DFT results

Cs4AuBr3 (space group No. 65), neutral Au_Br center (site 2 of 2), 32-site supercell, all Δμ = 0 relative to the elemental phases / r²SCAN / formation energy: 3.63 eV
BiAsSe (space group No. 12) / rev-vdW-DF2 / average volume per atom: 27.9 A^3/atom
(10-10)-oriented YRhZn surface (space group No. 189), t_film = 18.3 Å / r2SCAN+rVV10 / surface energy γ: 1.67 J/m²
MgZn5S5Se (space group P3m1), neutral S vacancy (site 3 of 5), 36-atom cell, from the pure elements / r2SCAN+D3(BJ)-ATM / formation energy: 4.46 eV